First-principles data

intermetallic CoCuBe (space group P4/mmm), (001) facet | DFT (PBEsol) | surface energy γ 2.0 J/m2